HSE06 on r2SCAN geometries predicts that an O atom (bonded to 4 Zn at 1.86 to 2.08 Å) in indium zinc oxide (amorphous, 1 In per 3 Zn) (pristine, quenched model 1) (remark: such values missed their lab check; a learned potential made the glass) has a ¹⁷O C_Q of 2.75 MHz. r2SCAN meta-GGA predicts that F on O's site next to interstitial H in ZrSiO4 (space group I41/amd) (in its lowest form at each charge) (remark: not checked against measurements) has a lowest eigenvalue of the elastic dipole tensor in charge state 0 (positive for lattice expansion) of -1.1 eV, an intermediate eigenvalue of the elastic dipole tensor in charge state 0 (positive for lattice expansion) of 2.3 eV and a maximum eigenvalue of the elastic dipole tensor P_ij for q = 0 (positive = expansive) of 10.0 eV.